Calculated properties

Task: estimate the r2SCAN meta-GGA result for silicon(IV) oxide (SiO₂) in P3₁21 (α-quartz phase, (0001) biaxial tension with equal in-plane strains, zero out-of-plane normal stress).
Answer: separation of the silicon–oxygen neighbours most extended by the load when biaxially strained by 24% 1.696 Å, separation of the silicon–oxygen neighbours most extended by the load when biaxially strained by 26% 1.709 Å, separation of the silicon–oxygen neighbours most extended by the load when biaxially strained by 28% 1.725 Å, separation of the silicon–oxygen neighbours most extended by the load when biaxially strained by 30% 1.743 Å and separation of the silicon–oxygen neighbours most extended by the load when biaxially strained by 32% 1.761 Å